compound & space group & case & theory & remark & result \\
\hline
orthorhombic Mn3Co2Ni7 & Pmmm, orthorhombic & under 12 GPa & LDA & - & net magnetization 1.0 μ_B/atom \\
orthorhombic LiCuAg3Zn4 & Imm2, orthorhombic & biaxial ε∥ = +0.5%, (010) plane & HISS & - & calculated bandgap energy 0.0 eV \\
orthorhombic Ca2HfZr3Ir4 & C222, orthorhombic & - & GGA-PBEsol & - & electronic density of states near the Fermi level (within about 0.2 eV) 0.690 states/eV per atom \\
monoclinic Ca2Ag7AuP4 & Pm, monoclinic & ε_biax = +2.4% in the (001) plane, all other strains zero & HSE & - & calculated bandgap energy 0.0 eV \\
cubic Pb2SeTe & Fd-3m, cubic & - & LDA & doubtful: it includes the strain energy of another functional's geometry & relative energy vs. P4/mmm ordering -31.99 meV per atom \\
orthorhombic Zn4SSe3 & Amm2, orthorhombic & ε_[010] = -1.5%, uniaxial & LMBJ & - & mh* (harmonic average over directions) 0.430 m_0 \\
trigonal W3ZrS7Te & P3m1, trigonal & biaxial ε∥ = -1.6%, (0001) plane & r2SCAN+D3(BJ) & - & (0001) out-of-plane strain 0.562 % \\
orthorhombic CaMgCu4O6 & Pmm2, orthorhombic & - & GGA-PBEsol & - & electronic density of states near the Fermi level (within about 0.4 eV) 0.329 states/eV per atom \\